DFT results

Within r²SCAN+rVV10, a bilayer of SnSSe (Se-Sn-S from the bottom) on GaSe in AbbA CbA stacking (sites lettered from the bottom, anions in capitals, strained to a common lattice) (remark: not checked against measurements) is found to have a relative stacking energy (AbbA BaC set to zero) of 0.52 meV per unit cell, a vdW gap d<sub>vdW</sub> (atomic plane to atomic plane) of 3.243 Å, a change in electrostatic potential from the bottom vacuum to the top vacuum of -334.7 mV, a rigid-layer shear mode frequency of 14.3 cm-1, an ω<sub>LBM</sub> (rigid layers) of 25.9 cm-1 and a transferred electron density Δn (bottom layer → top layer) of 0.95 ×10¹² cm⁻². (CH<sub>3</sub>)<sub>3</sub>CNH<sub>2</sub> adsorbed on Ru(0001) precovered with 1.3 cod per nm² (1.59 nm² cell, cod: 1,5-cyclooctadiene) was studied in RPBE//rev-vdW-DF2 (remark: the same calculation in rev-vdW-DF2 missed its lab check on clean surfaces), where its adsorption energy (negative values indicate binding) equals 0.03 eV.